First-principles data

Q: What does HSE06 hybrid DFT give for Ta2Fe7NiRh2 (space group Pm) (distant pair) (remark: doubtful: it includes the strain energy of another functional's geometry)?
A: The pair interaction energy (negative = attractive) is -0.102 eV.

Q: What does rVV10 give for a neutral Se vacancy (next to 2 Hf and 1 Ta) in TiHfTaSe6 (space group P1) (36-atom cell)?
A: The DOS within ~0.4 eV of E_F is 0.449 states/eV per atom.

Task: estimate the DFT (PBEsol) result for the Ga_Al defect in Ni2Cu3Al3 (space group P-62m) (on 1 of 9 sublattice sites).
Answer: DOS within ~0.4 eV of E_F 0.296 states/eV per atom

Q: What does DFT (PBEsol) give for the Pb_Bi defect in Bi2Pd (space group Pa-3) (on 1 of 16 sublattice sites)?
A: The energy of substitution is 0.22 eV.

Task: estimate the MS1 result for the As_S defect (3-fold site) in Sb2S2Se (space group C2/m) (on 1 of 12 sublattice sites) (remark: doubtful: it includes the strain energy of another functional's geometry).
Answer: energy of substitution 1.32 eV

Task: estimate the RS-DDH result for the neutral V_S defect (site 2 of 2) in ordered CdS0.6Se0.4 (space group Imm2) (30-atom supercell).
Answer: computed largest spacing between adjacent energy levels near the Fermi level 2.246 eV and computed E_gap (HOMO-LUMO) 2.246 eV

Q: What does HSE06 hybrid DFT give for Ti3ZnCN (space group P-3m1)?
A: The DOS within ~0.4 eV of E_F is 0.319 states/eV per atom.

Task: estimate the mBEEF result for Sb substituting for P (next to 2 Hf and 4 Zr) in HfZr3P4 (space group Pm-3m) (1 in 16) (remark: doubtful: it includes the strain energy of another functional's geometry).
Answer: energy of substitution 2.04 eV

Q: What does BLYP give for the (100) surface of La4Cu2O (space group I4/mmm) (7.4 Å film)?
A: The work function Φ is 1.47 eV.

Q: What does LAK give for Ba2SrMg3O6 (space group C2)?
A: The formation energy per atom is -2.88 eV per atom.

Task: estimate the SG4 result for the (110) face of Au13Cu2 (space group P-1) (film 7.9 angstroms in thickness).
Answer: work function Φ 4.90 eV

Q: What does HSE06 hybrid DFT give for Ba2SeH2 (space group P-3m1)?
A: The computed largest spacing between adjacent energy levels near the Fermi level is 2.905 eV and the computed E_gap (HOMO-LUMO) is 2.905 eV.

Task: estimate the r2SCAN+rVV10 result for the (110) surface of FeRh2In (space group Fm-3m) (8.7 Å film).
Answer: DOS within ~0.2 eV of E_F 0.472 states/eV per atom, spin polarization ratio near the Fermi energy -28.13 % and largest atomic spin magnetic moment 3.492 μ_B

Task: estimate the r2SCAN+rVV10 result for the Mg_Ga defect (next to 4 N) in Ga3N2As (space group P6_3mc) (on 1 of 24 sublattice sites).
Answer: computed E_gap (HOMO-LUMO) 0.000 eV

Q: What does r2SCAN meta-GGA give for ZnSnO3 (space group Pnma)?
A: The cell volume per atom is 11.1 A^3/atom.

Task: estimate the vdW-DF2 result for the (001) face of ordered Ta0.5Nb0.5W0.5Mo1.5 (space group P2_1/m) (film 8.5 angstroms in thickness) (remark: doubtful: it includes the strain energy of another functional's geometry).
Answer: surface energy per unit area 2.75 J/m^2

Task: estimate the PET-MAD-S 1.6 (machine-learned potential) result for Au3CuIn2Sn6 (space group P-3m1).
Answer: second-order elastic constant C44 11.09 GPa, ν_H 0.402, polycrystalline longitudinal sound velocity 2.907 km/s, S-wave velocity of the polycrystalline material 1.176 km/s and Debye temperature from elastic wave velocities 137.2 K

Task: estimate the HSE06 hybrid DFT result for the Sb_Se defect in ordered Cd0.5Zn0.5S0.75Se0.25 (space group P2) (on 1 of 4 sublattice sites) (remark: doubtful).
Answer: computed largest spacing between adjacent energy levels near the Fermi level 0.770 eV

Task: estimate the DFT (PBEsol) result for Mg8Au3Sn2 (space group Cmmm) (remark: without LO-TO splitting).
Answer: maximum zone-center phonon frequency (no LO-TO splitting) 274 cm⁻¹

Q: What does optB88-vdW give for the (11-20) face of Al4N3P (space group P3m1) (film 6.5 angstroms in thickness)?
A: The ionization potential (IP) is 5.14 eV.

Q: What does DFT (PBEsol) give for the (110) face of HfZrAg (space group P4/mmm) (film 9.0 angstroms in thickness)?
A: The work function Φ is 3.82 eV.

Task: estimate the DFT (PBEsol) result for a neutral In vacancy in FrTl2In (space group P21/m) (32-atom cell).
Answer: average outward displacement of the defect's nearest neighbors -0.121 angstrom and largest atomic shift in the host crystal 0.387 angstrom

Q: What does r2SCAN+rVV10 give for the Ge_Al defect (next to 6 Al, 4 Ni and 4 Ru) in RuRhNiAl3 (space group P4mm) (on 1 of 12 sublattice sites)?
A: The DOS within ~0.4 eV of E_F is 0.282 states/eV per atom.

Q: What does HSE06 hybrid DFT give for the neutral V_Nb defect in NbNi2Al3 (space group P4/mmm) (24-atom supercell, elemental reference states) (remark: doubtful: it includes the strain energy of another functional's geometry)?
A: The formation energy E_f is 2.14 eV.